First-principles data

Calculations on the (11-20) surface of AgBiS2 [R-3m] (4.0 Å film) with PBEsol yield a mean nearest-neighbor separation of 2.415 Å, a distance between the top and bottom atomic planes of the slab of 2.043 Å and a minimum nearest-neighbour distance of 2.376 Å.
Calculations on CsRbB<sub>2</sub>C<sub>14</sub> [Imm2] with PBEsol yield a m<sub>h</sub>* (harmonic average over directions) of 0.098 mₑ and a formation energy referenced to the Amm2 phases of CsBC<sub>7</sub> and RbBC<sub>7</sub> of 0.586 meV atom⁻¹.